Calculated properties

Within r2SCAN, a (11$\bar{2}$0)-cut slab of Ni$_2$PdPt (≈8 Å thick, Pd → Co substitution at the outermost Pd sites) is found to have an average DOS within approximately ±0.2 eV of the Fermi level of 0.858 states/eV per atom, a spin polarisation near the Fermi level of -67.47 % and a largest on-site spin moment of 2.243 μ_B.